Formula  Theory  Remark  Solute segregation energy from the preferred site in bulk gold (negative for binding) [eV]
C diffusion along the Σ11 (113)[1-10] symmetric tilt grain boundary in fcc Au  RPBE  the same calculation in r2SCAN missed its lab check  -0.43